1. reconstructed a-SiO2 surface with free OH groups, further modified with 2.8 HCl per nm², recoil ejection of H2O from the surface, 1.018 eV recoil of H2O as a whole along the outward surface normal, no covalent bonds to the surface, O 0.83 Å below the highest atom, 1.45 nm² cell, 0 K, single trajectory: r2SCAN molecular dynamics (remark: may be off, as the trajectory didn't conserve energy well; a learned potential made the glass) H2O kinetic energy perpendicular to the surface at 133.3 fs 0.37 eV, H2O kinetic energy perpendicular to the surface at 158.8 fs 0.31 eV